DFT results

With DFT (r2SCAN), we obtain for RbSmP4O12 in C2/c a distance to the next valence band of 0.00 eV.